monoclinic PdGeSb2S6 (C2/m) by r²SCAN+rVV10 => volume 25 Å³ per atom
monoclinic Nb5Si2 (C2/c) by DFT-r2SCAN => density 7.20 g/cm³, energy above competing phases 180 meV/atom, cohesive energy 6.31 eV/atom, states at Fermi level 0.54 per eV per atom
LiPN2 (P41212) by DFT-HSE06 => computed band gap 5.8 eV
monoclinic NiMnIn2O6 (P2_1/c) by r²SCAN+U => energy of formation -1.8 eV per atom
rhombohedral Sr7Ru2O12 (R32) by DFT-r2SCAN => computed band gap 1.6 eV
orthorhombic Au2CSe (Cmcm) by r²SCAN+rVV10 => density 11.54 g/cm³, energy above competing phases 206 meV/atom, cohesive energy 4.35 eV/atom, states at Fermi level 0.28 per eV per atom
orthorhombic Cs2LiCl3 (Pnma) by PBE0 (remark: the crystal is unstable) => width of the voltage window against Li 3.85 V
monoclinic Cr2V2O2(BO4)(PO4) (C2) by DFT-HSE06 => mean altermagnetic splitting in HSE06 0.080 eV
rhombohedral YNiHgZn3 (R3m) by DFT-r2SCAN => computed band gap 0.0 eV
Ni6Zn5Al (P2/m) by PBEsol+DMFT at 600 K with a fixed double counting => magnetic ions' share of the states at the poorer edge of the gap by DMFT, taken as 0 if there is no gap or a wide band sets it 0.00 %
Ba3B2 (I4/mmm) by DFT-r2SCAN => density 3.53 g/cm³, cohesive energy 3.78 eV/atom, states at Fermi level 0.45 per eV per atom
tetragonal Co4Ni4Pt (I4/mmm) by DFT-r2SCAN => net moment 1.2 μB per atom